Calculated properties

Task: estimate the LDA result for monoclinic Cu2Al2S3Te (space group C2, monoclinic).
Answer: volume 19.5 A^3/atom

Task: estimate the r2SCAN result for orthorhombic ordered TiGe0.5Si1.5 (space group Pmm2, orthorhombic).
Answer: volume 14.5 A^3/atom

Task: estimate the LDA result for rhombohedral KTlI2 (space group R-3m, rhombohedral).
Answer: volume 39.2 A^3/atom

Task: estimate the MACE-MPA-0 (machine-learned potential) result for Rh5Pd (space group P4/mmm).
Answer: volume 14.3 A^3/atom

Task: estimate the PBEsol result for monoclinic In3GaAl4Sb8 (space group Pm, monoclinic).
Answer: volume 31.1 A^3/atom

Task: estimate the PBEsol result for orthorhombic ScZr7 (space group Immm, orthorhombic).
Answer: volume 22.5 A^3/atom

Q: What does WC give for Zn3Al3Ga2 (space group R-3m)?
A: The volume is 16.0 A^3/atom.

Q: What does PBEsol give for trigonal AgCuAl4 (space group P3m1, trigonal)?
A: The volume is 15.4 A^3/atom.